Calculated properties

compound; space group; system; theory; remark; result
tetragonal barium tin oxide (BaSnO2); P4mm, No. 99; -; rev-vdW-DF2; -; "hole eff. mass (directional harmonic avg.) 0.977 mₑ; Voigt–Reuss–Hill shear modulus 26.97 GPa; aggregate Young's modulus Y (VRH) 70.42 GPa; elastic tensor component C11 100.5 GPa; elastic tensor component C12 82.39 GPa"
α-GeTe; R3m; +2.25% biaxial strain in the (0001) plane; PBE; -; lowest q = 0 optical phonon frequency ν_opt (minus sign if imaginary) 64.80 cm^-1
trigonal hafnium tungsten aluminum carbide (Hf2W2AlC3); P-3m1, No. 164; (0001) in-plane biaxial strain of -3%; PBE; -; computed band gap E_g 0.0 eV
ordered PbS0.5Se0.5; -; two-dimensional (2D) nanosheet, +1% in-plane biaxial strain; r2SCAN; doubtful; electron affinity χ 2.8 eV
rhombohedral hafnium zirconium tungsten carbide (Hf2Zr2WC5); R-3m, No. 166; (0001) in-plane biaxial strain of -0.5%; PBE; -; electronic DOS in a window of about ±0.2 eV centered on the Fermi energy 0.218 states/eV per atom
hexagonal AlB3As4; P-6m2, No. 187; -; HSE06; -; computed band gap E_g 0.8 eV
monoclinic ordered Cd0.25Mg0.5Zn0.25S0.75Se0.25; Cm, No. 8; (001) in-plane biaxial strain of -2.4%; LDA; -; m_e* 0.17 mₑ
orthorhombic Ga2B3N4As; Imm2, No. 44; -; MACE-MPA-0 (machine-learned potential); doubtful: it relaxed to a cell whose proportions differ from the given one's by over 8%; V/N 9 Å³ per atom